| compound | space group | case | theory | lowest optical phonon frequency at Γ (imaginary shown as negative) [cm-1] |
|---|---|---|---|---|
| Ga₃BP₄ | R3m | - | GFN1-xTB (tight binding) | 59.62 |
| WMoRuNi | Pmm2 | - | MACE-MPA-0 (machine-learned potential) | 64.55 |
| IrPdCuAl | F-43m | +1% uniaxial strain along [110], other dimensions held | MACE-MPA-0 (machine-learned potential) | 134.5 |
| Pd₃Co₂CuIn₆ | R3̄ | - | DFT (r2SCAN) | 46.08 |
| BaSrNiGa | R3m | pressure: 2 GPa | PET-MAD-S 1.6 (machine-learned potential) | 49.26 |
| Zn₇S₃Te₄ | Imm2 | - | PET-OMat-S (machine-learned potential) | 36.13 |
| hydrophilite (calcium chloride) | - | - | PET-OMAD-S (machine-learned potential) | 47.43 |
| ZrTiPd | P4/nmm | -1.6% isotropic strain within the (001) plane | DFT (PBEsol) | 84.42 |